Calculated properties

PET-OMAD-S (machine-learned potential) gives tetragonal Au$_2$AgIn$_2$Sn (space group P-4m2, No. 115) a volume of 23 Å³ per atom.
r²SCAN predicts that tetragonal BaScZn$_2$ (space group P4/mmm, No. 123) has a volume of 25 Å³ per atom.